Computed values

[DFT-r2SCAN] Hf5Au (space group Cmmm): mass per unit volume = 14.32 g/cc, mean distance to the closest neighbouring atom = 3.086 angstrom, cell length a = 4.396 angstrom, lattice parameter b = 13.12 angstrom, c-axis lattice parameter = 4.380 angstrom, mean first-shell distance at the Hf site = 3.257 angstrom
[DFT-r2SCAN] ZrPbO4 (space group I41/a): mass per unit volume = 8.243 g/cc, mean distance to the closest neighbouring atom = 2.096 angstrom, cell length a = 5.209 angstrom, c-axis lattice parameter = 10.76 angstrom, mean distance between the lead site and the 4 closest atoms = 2.089 angstrom
[DFT-r2SCAN] YAlIn2F8 (space group P-1): mass per unit volume = 4.372 g/cc, mean distance to the closest neighbouring atom = 2.001 angstrom, cell length a = 5.158 angstrom, lattice parameter b = 5.639 angstrom, c-axis lattice parameter = 7.206 angstrom, avg. distance from Al to its 6 NNs = 1.816 angstrom
[DFT-r2SCAN] Mo, +1.6% (110) biaxial strain: mass per unit volume = 10.01 g/cc, mean distance to the closest neighbouring atom = 2.718 angstrom, minimum first-shell coordination distance d_min of Mo = 2.718 angstrom, longest Mo bond length in the first coordination shell = 2.772 angstrom, (110) out-of-plane strain = -1.358 % [experimental value: unstrained Mo (Im-3m): density = 10220 kg/m³ (>99% pure)]
[DFT-r2SCAN] Zr4Nb4Al3Ga (space group Amm2): mass per unit volume = 6.358 g/cc, mean distance to the closest neighbouring atom = 2.798 angstrom, cell length a = 5.491 angstrom, lattice parameter b = 5.490 angstrom, c-axis lattice parameter = 15.37 angstrom, avg. distance from Ga to its 9 NNs = 2.832 angstrom
[DFT-PBEsol] MgZn5 (space group P-62m): mass per unit volume = 6.306 g/cc, mean distance to the closest neighbouring atom = 2.639 angstrom, cell length a = 5.050 angstrom, c-axis lattice parameter = 4.187 angstrom, mean distance between the zinc site and the 12 closest atoms = 2.799 angstrom
[DFT-PBEsol] ScInCu2O4 (space group P-6m2), superlattice, 2/2 stacking: mass per unit volume = 5.546 g/cc, mean distance to the closest neighbouring atom = 1.901 angstrom, cell length a = 3.256 angstrom, c-axis lattice parameter = 22.89 angstrom, avg. distance from Sc to its 6 NNs = 2.125 angstrom, avg. distance from In to its 6 NNs = 2.172 angstrom
[DFT-r2SCAN] Rb3SeO4H (space group P-43m): mass per unit volume = 3.364 g/cc, mean distance to the closest neighbouring atom = 2.212 angstrom, cell length a = 5.825 angstrom, mean distance between the rubidium site and the 6 closest atoms = 2.924 angstrom
[DFT-r2SCAN] Ta2AgPdAl2 (space group C2/m): mass per unit volume = 11.00 g/cc, mean distance to the closest neighbouring atom = 2.673 angstrom, cell length a = 8.724 angstrom, lattice parameter b = 5.182 angstrom, c-axis lattice parameter = 5.155 angstrom, cell angle beta (conventional cell) = 125.3 degrees
[DFT-r2SCAN] VMoIrCu (space group Pmmm): mass per unit volume = 12.36 g/cc, mean distance to the closest neighbouring atom = 2.634 angstrom, cell length a = 3.667 angstrom, lattice parameter b = 3.783 angstrom, c-axis lattice parameter = 3.901 angstrom, mean distance between the copper site and the 12 closest atoms = 2.676 angstrom
[DFT-r2SCAN] TaGe2 (space group I4/mmm): mass per unit volume = 11.22 g/cc, mean distance to the closest neighbouring atom = 2.761 angstrom, cell length a = 3.378 angstrom, c-axis lattice parameter = 8.459 angstrom, mean distance between the tantalum site and the 10 closest atoms = 2.778 angstrom [experimental value: TaGe2 (CrSi2 type, P6222): density = 11.392 g/cm³ (X-ray density)]
[DFT-r2SCAN] Be2SeTe (space group I-42d): mass per unit volume = 4.696 g/cc, mean distance to the closest neighbouring atom = 2.305 angstrom, cell length a = 5.418 angstrom, c-axis lattice parameter = 10.82 angstrom, mean distance between the beryllium site and the 4 closest atoms = 2.348 angstrom